Within GGA-PBE, a (010)-oriented surface of TiSi (titanium monosilicide) (#65) (film 10.3 angstroms in thickness) is found to have a density of states N(E) averaged over approximately E_F ± 0.2 eV of 0.726 states/eV per atom.